First-principles data

## β-Si3N4, titanium atom occupying a silicon lattice site (TiSi), charge -2, spin 1, about Cs symmetry, nucleus: N with 3 Si at 1.72 to 1.76 Å, 3.25 Å from the atom with the most spin
r²SCAN on HSE06 geometries results
¹⁴N quadrupole coupling constant e²qQ/h: -2.22 MHz
atomic spin population (Voronoi partitioning): 0.025 electrons